First-principles data

At the r²SCAN level, Li_Ti substitutional defect in amorphous TiSi (avg. over sites) (remark: a learned potential made the glass) shows an atoms-in-molecules (AIM) charge on Li of 0.85 e, a Bader atomic volume of Li of 3.3 Å³, a local magnetic moment of Li of 0 μ_B and a nearest-neighbor distance of Li of 2.54 Å.

According to r²SCAN, Li_i diffusion in molybdenum monocarbide (space group #187) has a Bader charge on Li at the saddle point of 0.75 e, a μ(Li) at the transition state of 0 μ_B, a relaxation volume ΔV_rel at the transition state of 8.2 Å³, a shortest Li–C separation in the transition-state geometry of 1.84 Å and a shortest Li–Mo separation in the transition-state geometry of 2.21 Å.

At the r²SCAN level, an extra Li atom in amorphous HfO2 (charge +1, mean over cells) (remark: a learned potential made the glass) shows a Bader net charge q_B of Li at the initial site of the migration path of 0.89 e, a total magnetic moment in the initial state of migration of 0.0 μ_B, a closest-atom distance from Li at the starting site for migration of 1.89 Å and an E_strain of the glass (initial state of migration) of 0.68 eV.

At the r²SCAN level, Cu on Zn's site next to interstitial Li in wurtzite ZnO (space group P63mc) (charge 0, atom: Li with 4 O at 1.86 to 2.17 Å, 1 Cu at 2.20 Å and 3 Zn at 2.44 to 2.61 Å, part of the defect) shows a ground-state Bader charge of Li of 0.83 e.